formula & space group & functional & result \\
\hline
C₁₄H₁₁NO & P2₁, monoclinic & r2SCAN+rVV10 & electrons per atom (filled shells, N 2p) 3.6; band centre from the valence band top (filled shells, N 2p) -3.69 eV \\
Ca₁₀Si₆F & I-42m, tetragonal & r2SCAN & states at the Fermi level per eV per atom of its element (Ca 3d) 0.38; states at the Fermi level per eV per atom of its element (Si 3p) 0.92; states at the Fermi level per eV per atom of its element (F 2p) 0.010 \\